Calculated properties

formula, symmetry, system, theory, remark, formation energy E_f [eV]
strontium platinum oxide SrPt2O6, #162, "neutral platinum self-interstitial, 27-atom supercell, elemental reference states", LAK, doubtful: it includes the strain energy of another functional's geometry, -1.77
Ge3Si, P21/m, "neutral Ge-on-Si antisite, 32-atom cell, Ge-rich", DFT (PBEsol), -, 0.08
Cs2KCdF6, C2/m, "neutral Cs vacancy, 30-atom cell, from the pure elements", hybrid DFT (HSE06), doubtful: it includes the strain energy of another functional's geometry, 7.03
LaMnSbO6, #149, "neutral antimony self-interstitial, 27-atom supercell, elemental reference states", hybrid DFT (HSE06), doubtful: it includes the strain energy of another functional's geometry, 2.34
Rb4CuSi2O7, #2, "neutral rubidium vacancy (11-fold site), 28-atom supercell, elemental reference states", WC, doubtful: it includes the strain energy of another functional's geometry, 3.47
Mg-In-Bi compound Mg12In3Bi, #123, "neutral interstitial carbon, 32-atom supercell, elemental reference states", DFT (LDA), doubtful: it includes the strain energy of another functional's geometry, 1.44
rhodium platinum silicide RhPtSi, #216, "neutral silicon vacancy, 48-atom supercell, elemental reference states", DFT (LDA), -, 5.11
BaMg2AgGe, I4mm, "neutral Ge vacancy, 25-atom cell, from the pure elements", DFT (PBEsol), -, 1.81
niobium tungsten chromium nitride NbWCrN3, #8, "neutral chromium vacancy, 24-atom supercell, elemental reference states", DFT (PBEsol), -, 0.69
Fe-Pd-Ag compound FePd9Ag2, #123, "neutral palladium-on-silver antisite, 24-atom supercell, elemental reference states", DFT (PBEsol), -, -0.07
ordered GeS0.25Se0.75, #7, "neutral germanium vacancy (site 2 of 4), 32-atom supercell, elemental reference states", DFT (r2SCAN), doubtful: it includes the strain energy of another functional's geometry, 1.11
MgIr3, I4/mmm, "neutral H interstitial, 32-atom cell, Ir-rich", rMS-RPBEl, doubtful: it includes the strain energy of another functional's geometry, 0.58
titanium niobium silicide Ti2NbSi6, #21, "neutral niobium-on-silicon antisite (10-fold site), 36-atom supercell, elemental reference states", r²SCAN+SOC, doubtful: it includes the strain energy of another functional's geometry, 1.92
MgZnGa2Al2O8, #44, "neutral interstitial hydrogen, 28-atom supercell, elemental reference states", DFT (LDA), doubtful: it includes the strain energy of another functional's geometry, 2.61
hafnium tantalum carbide Hf4TaC5, #166, "neutral tantalum-on-hafnium antisite (site 1 of 2), 30-atom supercell, elemental reference states", revTPSS, doubtful: it includes the strain energy of another functional's geometry, 0.61
copper iron sulfide CuFe2S3, #62, "neutral copper vacancy, 24-atom supercell, elemental reference states", PET-OMat-S (machine-learned potential), -, 0.52
ordered Ta0.25Nb1.75N, #156, "neutral niobium-on-tantalum antisite, 48-atom supercell, elemental reference states", hybrid DFT (HSE06), doubtful: it includes the strain energy of another functional's geometry, -0.03
W-Rh-Al compound W2RhAl5, #123, "neutral aluminum vacancy (next to 8 Al and 4 W), 32-atom supercell, elemental reference states", SCAN, doubtful: it includes the strain energy of another functional's geometry, 2.13
Sr4P2ClBr, #10, "neutral interstitial lithium, 32-atom supercell, elemental reference states", hybrid DFT (HSE06), doubtful: it includes the strain energy of another functional's geometry, 1.15
LaSc3O6, R3, "neutral La vacancy, 40-atom cell, from the pure elements", hybrid DFT (HSE06), -, 13.00
Sr3Ag2Ga7, C2/m, "neutral Ag-on-Ga antisite (site 1 of 3), 36-atom cell, from the pure elements", AM05, doubtful: it includes the strain energy of another functional's geometry, 0.39
calcium palladium hydride Ca2PdH4, #139, "neutral palladium vacancy, 35-atom supercell, elemental reference states", hybrid DFT (HSE06), doubtful: it includes the strain energy of another functional's geometry, 1.97
barium scandium tantalum oxide Ba3Sc2TaO9, #164, "neutral scandium vacancy, 30-atom supercell, elemental reference states", PET-MAD-S 1.6 (machine-learned potential), -, 15.87
SnBiSbTe4, -, "neutral Sn vacancy (site 2 of 2) in a sheet, 28-atom cell, from the pure elements", r²SCAN+D3(BJ)-ATM, doubtful: it includes the strain energy of another functional's geometry, 1.42
HPN2, #19, "neutral nitrogen vacancy (2-fold site), 32-atom supercell, elemental reference states", LAK, doubtful: it includes the strain energy of another functional's geometry, 3.48
ordered ScP0.5As0.5, #123, "neutral interstitial hydrogen, 32-atom supercell, elemental reference states", DFT (r2SCAN), -, 0.78
AuAsS4, #2, "neutral gold vacancy (site 1 of 2), 36-atom supercell, elemental reference states", DFT (LDA), doubtful: it includes the strain energy of another functional's geometry, 1.20
Sc-Ir-In compound Sc3Ir2In3, #189, "neutral scandium vacancy, 24-atom supercell, elemental reference states", DFT (PBEsol), doubtful, 3.89
Ca-Y-In compound Ca3YIn12, #123, "neutral indium vacancy (site 2 of 5), 32-atom supercell, elemental reference states", DFT (PBEsol), -, 1.14
Hf4C3S, #166, "neutral interstitial oxygen, 32-atom supercell, elemental reference states", BLYP, doubtful: it includes the strain energy of another functional's geometry, -0.27
VMoIr6, P-6m2, "neutral O interstitial, 24-atom cell, from the pure elements", hybrid DFT (HSE06), doubtful: it includes the strain energy of another functional's geometry, 1.80
InGa5P6, R3, "neutral P interstitial, 24-atom cell, from the pure elements", PET-OMAD-S (machine-learned potential), -, 2.71